Simulation summary

Cs2NiCl5 (I4mm); SevenNet-l3i5+D3(BJ) (machine-learned potential); shear modulus (Hill average) 4.77 GPa; Young's modulus (Hill average) 12.70 GPa; elastic constant C11 17.75 GPa; elastic constant C12 7.28 GPa; elastic constant C13 10.98 GPa; elastic constant C33 19.75 GPa